Computed values

At the r2SCAN+rVV10, against HSE06's band edges level, interstitial F in MgCdGe2As4 in I-4 shows a defect's donor level, below the conduction-band bottom of 0.90 eV, a defect's acceptor level, above the valence-band top of 0.22 eV and a defect's deepest level, from the nearer band edge of 0.22 eV.
According to r²SCAN, the (110) surface of HfZrN2 in P4/mmm has a work function of 2.10 eV.
According to r2SCANh, cubic GeSi7 in #215 has a theoretical band gap of 1.01 eV.
According to r²SCAN, monoclinic MnZnAs (manganese zinc arsenide) in #11 has a bulk modulus of 67 GPa.
At the r2SCAN+rVV10 level, monoclinic Zn2Sn2SbP3 in #5 shows a density of 4.98 g/cm³, an energy above competing phases of 32 meV/atom and a cohesive energy of 3.14 eV/atom.
According to G0W0 with spin-orbit coupling, orthorhombic Pb2ZrS4 (lead zirconium sulfide) in #55 has a theoretical band gap of 1.66 eV.
According to r²SCAN, monoclinic BaBe(PO4)F in #9 has a bulk modulus of 79 GPa.
At the HSE06 level, monoclinic BaSr4O5 (barium strontium oxide) in #12 shows a magnetic moment of 0.00 μB/atom.
According to RPA on RPBE's orbitals, for r2SCAN's lowest face, PmCd2Sn in P4/mmm has a surface energy by the RPA of 0.96 J/m².
At the r2SCAN+rVV10 level, the (100) facet of tetragonal Ca4Zr3TiO12 (calcium zirconium titanium oxide) in #107 shows an ionization potential of 5.21 eV.
According to r2SCAN+rVV10, tetragonal Ag2HgGeTe4 in #82 has a theoretical least direct gap of 0.10 eV.
At the r2SCAN+rVV10 level, trigonal Tm3N2 (thulium nitride) in #164 (remark: 4f moments left out) shows a magnetic moment of 0.00 μB/atom.
At the r²SCAN level, triclinic Cu2InAlSeS3 in #1 shows a formation energy of -0.76 eV/atom.
According to r2SCAN, against HSE06's band edges, a cobalt substitutional on titanium in monoclinic HfTi3O8 (hafnium titanium oxide) in #13 has a defect's donor level, below the conduction-band bottom of 3.29 eV, a depth of Co's deepest level of 1.89 eV and a defect's acceptor level, above the valence-band top of 1.67 eV.
At the HSE06 level, La3BiO6 in R-3 shows a theoretical least direct gap of 3.97 eV, a theoretical band gap with spin-orbit coupling of 3.49 eV, a density of 6.66 g/cm³ and an energy above competing phases of 59 meV/atom.
According to HSE06, monoclinic Al2Te4O11 in #14 (remark: without LO-TO splitting) has a highest zone-center phonon of 866 cm-1.
At the r²SCAN level, orthorhombic Sc5Si2Te2 in #64 shows a volume of 21.4 Å³/atom.
At the r²SCAN level, Sr2Ge in Fm-3m shows a density of 3.68 g/cm³, an energy above competing phases of 7 meV/atom and a cohesive energy of 3.13 eV/atom.
According to r2SCAN+rVV10, orthorhombic ScSbO4 in #60 has a formation energy of -2.59 eV/atom.
According to r²SCAN, the (30-32) surface of Zr2TaB6 in P6/mmm has a surface energy of 2.60 J/m2.
At the r²SCAN level, tetragonal ScZr2Si2 (scandium zirconium silicide) in #127 shows a density of 5.01 g/cm³, an energy above competing phases of 21 meV/atom, a cohesive energy of 5.82 eV/atom and a states at Fermi level of 0.66 per eV per atom.
At the r²SCAN level, triclinic Sc17Mo3TcO36 (scandium molybdenum technetium oxide) in #1 (remark: the magnetic order is undecided) shows a magnetic moment of 0.00 μB/atom.
At the r²SCAN level, trigonal Ti6ON in #163 shows a shear modulus of 102 GPa and a Young's modulus of 255 GPa.
According to r2SCAN+rVV10, monoclinic ZnSbO2Cl in #11 has an electron effective mass of 0.67 m_e.